Calculated properties

## a-Al$_2$O$_3$ with an OH site density of 7.2 sites/nm², reaction O-H* + MoCl5 → O-MoCl4* + HCl, 1.11 nm² surface unit cell
r2SCAN+rVV10 results
remark: this method missed its lab check on barriers; a higher saddle may lie on the way; one patch of a glass that a learned potential made; other bonds change too; the slab has a lower form
apparent activation energy relative to the separated reactants: -1.31 eV

## amorphous SiO2 of ordinary density, built by bond switching, reaction Si-O + H2O → Si-OH + H-O of one molecule with one Si-O bond, at one 1.61 Å bond picked as typical, with the attacked Si bonded to 4 O, and the leaving O to 2 Si at an angle of 166° to the bond
PBE0-D3(BJ) on r2SCAN+rVV10 geometries results
remark: barely checked against measurements; the glass is a bond-switching model; probably about 0.2 eV too low, to judge by coupled cluster on molecules; the highest of 2 saddles; the attacked bond doesn't fully break; a higher saddle may lie on the way
E$_{TS}$ (vs. free gas + empty glass): 1.63 eV
transition-state energy above the molecule's lowest state beside the bond: 1.96 eV

## clean Ru(0001), reaction HfCp2Cl2 → Hf(C5H5)2Cl* + Cl* (HfCp2Cl2 = dichlorobis(cyclopentadienyl)hafnium) at a full inhibitor layer of acetic acid (bound by AcOH → C2H3O2* + ½ H2; 7.6 per nm²), less one molecule per cell,, 1.57 nm² surface unit cell
optB88-vdW//r2SCAN+rVV10 results
remark: not checked against measurements; an unconfirmed saddle
apparent activation energy relative to the separated reactants: 1.21 eV
activation barrier relative to the adsorbed state: 1.85 eV
change in transition-state energy on inhibition, inhibited minus uninhibited, most favourable site on each surface: 2.74 eV

## bare W(110), reaction [CH3S]* + Hf(NMe2)4 → NMe2* + [CH3S]Hf(NMe2)3 (Hf(NMe2)4 = tetrakis(dimethylamido)hafnium) at a full inhibitor layer of methanethiol (bound by MeSH → CH3S* + ½ H2; 8.1 per nm²), less one molecule per cell,, 1.48 nm² cell
r2SCAN+rVV10 results
remark: not checked against measurements; an inhibitor lifts off the surface, over an unknown barrier; from a constrained structure, not a true saddle; the reference layer relaxed to a lower form
apparent activation energy relative to the separated reactants: 2.63 eV
activation barrier relative to the adsorbed state: 3.45 eV

## amorphous TiO2 with 4.1 OH per nm², reaction [C6H5N]H* + Hf(NMe2)4 → [C6H5N]Hf(NMe2)3* + HNMe2 (Hf(NMe2)4 = tetrakis(dimethylamido)hafnium) at a full inhibitor layer of aniline (bound by aniline + OH* → C6H6N* + H2O; 2.7 per nm²), less one molecule per cell,, 1.46 nm² cell
rev-vdW-DF2//r2SCAN+rVV10 results
remark: not checked against measurements; one patch of a glass that a learned potential made
apparent activation energy relative to the separated reactants: -0.41 eV
activation barrier relative to the adsorbed state: 1.52 eV
reaction energy with the products still adsorbed, referenced to the separated reactants: -1.13 eV
reaction energy from the separated reactants to the separated products: -0.65 eV

## Cu2O(100) with 5.6 bridging OH per nm² (a model of copper's native oxide), reaction [C2H3O2]* + Ru(EtCp)2 → EtCp* + [C2H3O2]Ru(EtCp)* (Ru(EtCp)2 = bis(ethylcyclopentadienyl)ruthenium) at a full inhibitor layer of acetic acid (bound by AcOH + OH* → C2H3O2* + H2O; 5.6 per nm²), less one molecule per cell,, 1.43 nm² cell
r2SCAN+rVV10 results
remark: not checked against measurements; from a constrained structure, not a true saddle; the constraint may raise the top
apparent activation energy relative to the separated reactants: 2.58 eV
activation barrier relative to the adsorbed state: 3.32 eV

## bare Cu(111), reaction [C4H9O3P]H* + RuCp2 → [C4H9O3P]Ru(C5H5)* + CpH (RuCp2 = bis(cyclopentadienyl)ruthenium) at a full inhibitor layer of butylphosphonic acid (bound by BuPO3H2 → PC4H10O3* + ½ H2; 5.4 per nm²), less one molecule per cell,, 1.48 nm² cell
optB88-vdW//r2SCAN+rVV10 results
remark: not checked against measurements; a higher saddle may lie on the way; from a constrained structure, not a true saddle; the reference layer relaxed to a lower form
apparent activation energy relative to the separated reactants: 2.73 eV
activation barrier relative to the adsorbed state: 3.35 eV

## amorphous Si3N4 with 4.3 NH2 and 4.3 NH per nm², reaction N-H* + HfCl4 → N-HfCl3* + HCl at a full inhibitor layer of butyltrihydroxysilane (bound by Si(nBu)(OH)3 + NH2* → SiC4H11O3* + NH3; 3.4 per nm²), less one molecule per cell,, 1.16 nm² cell
HSE06-D3(BJ)//r2SCAN+rVV10 results
remark: not checked against measurements; an unconfirmed saddle; its edge-sharing tetrahedra may be unusually reactive; one patch of a glass that a learned potential made; the reference layer relaxed to a lower form; the slab has a lower form
apparent activation energy relative to the separated reactants: -0.04 eV
activation barrier relative to the adsorbed state: 1.85 eV
change in transition-state energy on inhibition, inhibited minus uninhibited, most favourable site on each surface: 1.46 eV

## fluorosilicate glass (SiOF) with 7 atomic percent fluorine (model composition Si$_{36}$F$_8$O$_{68}$), reaction Si-O + H2 → Si-H + H-O of one molecule with one Si-O bond, single site selected for low E$_{TS}$, d(Si–O) = 1.62 Å, θ(Si–O–Si) = 135°, attacked Si bonded to 1 F + 3 O, leaving O to 2 Si
r2SCAN+rVV10 results
remark: barely checked against measurements; the glass is a bond-switching model; probably about 0.2 eV too low, to judge by coupled cluster on molecules
E$_{TS}$ (vs. free gas + empty glass): 2.31 eV
transition-state energy above the molecule's lowest state beside the bond: 2.41 eV

## clean (100) surface of TiN, reaction [C2F3O2]* + MoCl5 → Cl* + [C2F3O2]MoCl4* at a full inhibitor layer of CF3COOH (bound by CF3COOH → C2O2F3* + ½ H2; 5.6 per nm²), 1.78 nm² surface unit cell
rev-vdW-DF2//r2SCAN+rVV10 results
remark: not checked against measurements; from a constrained structure, not a true saddle
apparent activation energy relative to the separated reactants: 4.04 eV
activation barrier relative to the adsorbed state: 4.33 eV

## low-k organosilicate glass (SiCOH) with a 2:3 CH3:Si ratio (Si$_{27}$C$_{18}$O$_{45}$H$_{54}$ supercell), reaction Si-CH3 + H2 → Si-H + CH4 of one molecule with one Si-CH3 bond, one bond chosen as representative, 1.84 Å long, coordination 3 O + 1 C at the attacked Si and 3 H + 1 Si at the leaving C, angles to the bond at that C 110°, 110°, 111°
r2SCAN+rVV10 results
remark: barely checked against measurements; the glass is a bond-switching model; other bonds change too; probably about 0.2 eV too low, to judge by coupled cluster on molecules
E$_{TS}$ (vs. free gas + empty glass): 2.95 eV
transition-state energy above the molecule's lowest state beside the bond: 3.07 eV

## a-HfO$_2$ with an OH site density of 6.7 sites/nm², reaction O-H* + Ru(tmm)(CO)3 → O-Ru(CO)3(tmm·H)* (Ru(tmm)(CO)3 = tricarbonyl(trimethylenemethane)ruthenium) at a full inhibitor layer of ethanol (bound by EtOH + OH* → C2H5O* + H2O; 5.9 per nm²), less one molecule per cell,, 1.19 nm² surface unit cell
rev-vdW-DF2//r2SCAN+rVV10 results
remark: not checked against measurements; from a constrained structure, not a true saddle; one patch of a glass that a learned potential made
apparent activation energy relative to the separated reactants: 1.93 eV
activation barrier relative to the adsorbed state: 2.42 eV
change in transition-state energy on inhibition, inhibited minus uninhibited, most favourable site on each surface: 1.39 eV